Computed values

NaSbTe2 [R3m, rhombohedral] by HSE06 → formation energy -0.48 eV/atom
Cu3Nb [P4/mmm, tetragonal] by r²SCAN → formation energy 0.06 eV/atom
AgPdY2 [Fm-3m, cubic] by r2SCAN+rVV10 → formation energy -0.60 eV/atom
inverse Heusler CoFe2Si by r²SCAN → formation energy -0.32 eV/atom
ZrSnF6 [Fm-3m, cubic] by PET-MAD-S 1.6 (machine-learned potential) → formation energy -3.39 eV/atom
Hf2AlC [R-3m] by WC → formation energy -0.73 eV/atom
Sn2CdBeAs4 [I-42m, tetragonal] by PBEsol → formation energy -0.12 eV/atom
Mg3HgS2Te2 [P3m1, trigonal] by WC → formation energy -0.91 eV/atom